LaCoCu2 (R3m, rhombohedral) | hybrid DFT (HSE06) | computed band gap: 0.00 eV
Y2Al (I4/mcm, tetragonal) | DFT (r2SCAN) | density of states within about 0.2 eV of the Fermi level: 1.367 states/eV per atom | Drude plasma energy (mean over directions): 3.215 eV | Drude plasma energy (in the basal plane): 2.685 eV | Drude plasma energy (along c): 4.074 eV | resistivity times mean free path, ρλ (mean over directions): 15.51 10⁻¹⁶ Ω m² | resistivity times mean free path, ρλ (in the basal plane): 18.39 10⁻¹⁶ Ω m²